Compound  Space group  Case  Method  Remark  Result
Al-Cu compound AlCu  P4/mmm  -  DFT-r2SCAN  -  density of states within about 0.2 eV of the Fermi energy 0.322 states/eV per atom
Co-Pt-Pd compound Co₃Pt₂Pd  P4/mmm  uniaxial strain ε = +0.8% along [110]  DFT-PBEsol  -  density of states within about 0.2 eV of the Fermi energy 1.153 states/eV per atom; DOS spin polarization near EF -68.65 %; largest local magnetic moment (spin contribution) 1.851 Bohr magnetons; applied uniaxial stress (σ > 0 for tension) 1.696 GPa
Ti-Ga compound TiGa  P4/nmm  using the TiAl cell parameters  DFT (LDA)  -  density of states within about 0.2 eV of the Fermi energy 0.957 states/eV per atom; Fermi velocity averaged over the Fermi surface 2.617 10⁵ m/s
LiZr₂S₄ (lithium zirconium sulfide)  C2/m  (100) in-plane biaxial strain of -2.4%  MS2  -  density of states within about 0.2 eV of the Fermi energy 0.298 states/eV per atom
NbSi4C5  P3m1  -  DFT (LDA)  -  density of states within about 0.2 eV of the Fermi energy 0.344 states/eV per atom
Na₂AuNbO₄ (sodium gold niobium oxide)  P6̄m2  -  SCAN  doubtful: the k-mesh, or the interpolation on it, may be too coarse  density of states within about 0.2 eV of the Fermi energy 0.153 states/eV per atom
Ti-Co-Cu compound Ti₂CoCu  P4/mmm  uniaxially strained by +2% along [100], zero transverse strain  revPBE  -  density of states within about 0.2 eV of the Fermi energy 1.165 states/eV per atom; Fermi velocity averaged over the Fermi surface 2.627 10⁵ m/s
Ir-Cu compound IrCu  P6̄m2  using the CoCu cell parameters  BLYP  -  density of states within about 0.2 eV of the Fermi energy 0.940 states/eV per atom; Fermi velocity averaged over the Fermi surface 3.761 10⁵ m/s